Calculated properties

Ga in place of one Si atom 4.2 Å below the Si-terminated MnP-type RhSi(011) surface, axes b < a < c; RPBE on rescaled rev-vdW-DF2 geometries (remark: the same calculation in rev-vdW-DF2 missed its lab check on pure metals); ΔE_sub (Ga from GaH3(g) − 3/2 H2(g), Si to Si(s)) -0.41 eV
B1 lanthanum monoantimonide; RPBE + Boltzmann transport with electron-phonon scattering (remark: the same calculation in r2SCAN missed its lab check on Hall coefficients for a constant mean free path; without dispersion, so weakly bound layers or chains may lie too far apart); low-field ordinary Hall constant at 295 K (positive if hole-like) -65.8 ×10⁻¹⁰ m³/C; Hall mobility limited by electron-phonon scattering at T = 295 K 82 cm2/V·s
titanium(IV) carbide [Fm-3m], brittle cleavage parallel to the (111) crystallographic plane, cut between atomic planes 1.25 Å apart, with C outermost on one side and Ti on the other; r2SCAN meta-GGA (remark: r2SCAN probably overstates the clean faces' magnetism); maximum local magnetic moment at a rigid opening of 1.05 Å 0.29 Bohr magnetons; maximum local magnetic moment at a rigid opening of 1.4 Å 0.51 Bohr magnetons; maximum local magnetic moment at a rigid opening of 1.9 Å 0.71 Bohr magnetons; maximum local magnetic moment at a rigid opening of 2.6 Å 0.86 Bohr magnetons; maximum local magnetic moment at a rigid opening of 3.6 Å 0.87 Bohr magnetons; maximum local magnetic moment at large rigid separation 0.85 Bohr magnetons
α-cristobalite SiO2(101) with 4.9 Q3 silanols per nm², etch step (*NH)(*O)2SiF + HCl(g) → (*O)2SiClF···*NH2 (HCl adding across the Si-N back bond; NH in place of one of the site's O neighbours), 1.63 nm² cell; rev-vdW-DF2//r2SCAN+rVV10 (remark: not checked against measurements); initial-state adsorption energy E_ads (negative values indicate binding) -0.31 eV; product energy with respect to the separated reactants 0.29 eV; ΔE (separated reactants → product, best site) 0.11 eV